Computed values

Within PBE0-D3(BJ)//ωB97X-D3(BJ), the product complex of the gas-phase ligand exchange Ti(CH3)2Cp2 + BH3 → TiH(CH3)Cp2 + BH2CH3 (2S+1 = 1) (remark: not checked against measurements) is found to have an enthalpy relative to the separated reactants at 298 K of -193.2 kJ mol⁻¹. the reactant complex of the gas-phase protolysis Co(EtCp)2 + HCOOH → Co(EtCp)(HCOO) + EtCpH (doublet; EtCpH: 1-ethylcyclopentadiene) was studied in r2SCAN-D4//ωB97X-D3(BJ) (remark: not checked against measurements), where its enthalpy relative to the separated reactants at 298 K equals -27.4 kJ mol⁻¹. the exit-channel complex of the gas-phase silylation Sc(N(CH3)2)3 + SiH4 ⟶ Sc(N(CH3)2)2(SiH3) + HN(CH3)2 (2S+1 = 1) was studied in r2SCAN-D4//ωB97X-D3(BJ) (remark: not checked against measurements), where its enthalpy relative to the separated reactants at 298 K equals -39.2 kJ mol⁻¹. the product complex of the gas-phase ligand exchange In(C2H5)(CH3)2 + Zn(C2H5)2 → In(C2H5)2(CH3) + Zn(C2H5)(CH3) (singlet) was studied in PW6B95-D3(BJ)//ωB97X-D3(BJ) (remark: not checked against measurements), where its enthalpy relative to the separated reactants at 298 K equals -35.1 kJ mol⁻¹. Within PW6B95-D3(BJ)//ωB97X-D3(BJ), the gas-phase W(CH3)6···AlCl3 adduct formed prior to ligand exchange to W(CH3)5Cl and Al(CH3)Cl2 (2S+1 = 1) (remark: not checked against measurements) is found to have an enthalpy relative to the separated reactants at 298 K of -58.2 kJ mol⁻¹. Within PBE0-D3(BJ)//ωB97X-D3(BJ), the reactant complex of the gas-phase protolysis Ga(CH3)F2 + HF → GaF3 + CH4 (singlet) (remark: not checked against measurements) is found to have an enthalpy relative to the separated reactants at 298 K of -44.8 kJ mol⁻¹. the reactant complex of the gas-phase abstraction Pt(CH3)2(cod) + NH2 → Pt(CH2)(CH3)(cod) + NH3 (doublet; cod: 1,5-cyclooctadiene) was studied in PW6B95-D3(BJ)//ωB97X-D3(BJ) (remark: not checked against measurements), where its enthalpy relative to the separated reactants at 298 K equals -33.8 kJ mol⁻¹. Within ωB97M-V//ωB97X-D3(BJ), the reactant complex of the gas-phase protolysis Co(acac)2 + HN(CH3)2 → Co(N(CH3)2)(acac) + Hacac (quartet; Hacac: acetylacetone (enol), acac: acetylacetonate) (remark: not checked against measurements) is found to have an enthalpy relative to the separated reactants at 298 K of -59.1 kJ mol⁻¹. the exit-channel complex of the gas-phase silylation Zr(N(CH3)2)4 + Si2H6 ⟶ Zr(N(CH3)2)3(SiH3) + SiH3N(CH3)2 (2S+1 = 1) was studied in r2SCAN-D4//ωB97X-D3(BJ) (remark: not checked against measurements), where its enthalpy relative to the separated reactants at 298 K equals 4.1 kJ mol⁻¹. Within PW6B95-D3(BJ)//ωB97X-D3(BJ), the post-reactive complex for Pt(CH2CHCH2)2 + Si2H6 → PtH(CH2CHCH2) + CH2CHCH2SiH2SiH3 (ligand exchange, gas phase) (2S+1 = 1) (remark: not checked against measurements) is found to have an enthalpy relative to the separated reactants at 298 K of -89.2 kJ mol⁻¹. Within PBE0-D3(BJ)//ωB97X-D3(BJ), the reactant complex of the gas-phase protolysis Rh(hfac)(CO)2 + (CH3)2NNH2 → Rh(CH3N(CH3)NH)(CO)2 + Hhfac (singlet; Hhfac: hexafluoroacetylacetone (enol), hfac: hexafluoroacetylacetonate) (remark: not checked against measurements) is found to have an enthalpy relative to the separated reactants at 298 K of -29.4 kJ mol⁻¹. Within PW6B95-D3(BJ)//ωB97X-D3(BJ), the product complex of the gas-phase ligand exchange PtF6 + SiH2Cl2 → PtClF5 + SiH2ClF (triplet) (remark: not checked against measurements; strong spin-orbit coupling is left out) is found to have an enthalpy relative to the separated reactants at 298 K of -176.8 kJ mol⁻¹. Within ωB97M-V//ωB97X-D3(BJ), the reactant complex of the gas-phase reaction Hf(MeCp)2(CH3)2 + SiF(OH)(OSiH3)2 → Hf(OSiF(OSiH3)2)(MeCp)(CH3)2 + MeCpH (singlet; second reactant: a molecular model of a silanol beside a fluoride; surface modeled: silica; MeCpH: 1-methylcyclopentadiene) (remark: not checked against measurements) is found to have an enthalpy relative to the separated reactants at 298 K of -34.3 kJ mol⁻¹. the reactant-side complex (gas-phase protolysis, Hf(CH3O)3(NH2) + NH3 → Hf(CH3O)2(NH2)2 + CH3OH) (2S+1 = 1) was studied in PW6B95-D3(BJ)//ωB97X-D3(BJ) (remark: not checked against measurements), where its enthalpy relative to the separated reactants at 298 K equals -52.9 kJ mol⁻¹. Within PBE0-D3(BJ)//ωB97X-D3(BJ), the product complex for the gas-phase protonolysis reaction TaHF4 + H2 → TaH2F3 + HF (2S+1 = 1) (remark: not checked against measurements) is found to have an enthalpy relative to the separated reactants at 298 K of 142.9 kJ mol⁻¹. the reactant complex of the gas-phase ligand exchange WOF4 + SiH3N(CH3)2 → WO(N(CH3)2)F3 + SiH3F (2S+1 = 1) was studied in PW6B95-D3(BJ)//ωB97X-D3(BJ) (remark: not checked against measurements), where its enthalpy relative to the separated reactants at 298 K equals -91.8 kJ mol⁻¹.